Computed values

ZrSb₂O₇ (C2/c) by the study of doping limits (r2SCAN, against HSE06's band edges) -> p-type doping limit above the valence-band top 2.63 eV, n-type doping limit below the conduction-band bottom 0.54 eV
LiBaP (P6₃/mmc) by the study of doping limits (r2SCAN, against HSE06's band edges) -> p-type doping limit above the valence-band top -0.17 eV, n-type doping limit below the conduction-band bottom -0.23 eV